Calculated properties

amorphous In-Zn mixed oxide with a molar In-to-Zn ratio of 1:5, Zn atom (bonded to 4 O; 3.90 Å from the defect) at interstitial H (charge -1; as H on metal; nearest metals Zn at 1.7 Å, Zn at 1.7 Å, Zn at 2.9 Å, Zn at 3.1 Å and Zn at 3.2 Å); HSE06 on r²SCAN geometries (remark: such values missed their lab check; a learned potential made the glass; usually not the lowest form at this charge); ⁶⁷Zn C_Q -26.7 MHz
amorphous Ga-Zn mixed oxide with a molar Ga-to-Zn ratio of 1:1, Zn atom (bonded to 5 O at 1.94 to 2.16 Å), defect-free, melt-quenched sample 8; HSE06 on r²SCAN geometries (remark: such values missed their lab check; a learned potential made the glass); ⁶⁷Zn C_Q 19.8 MHz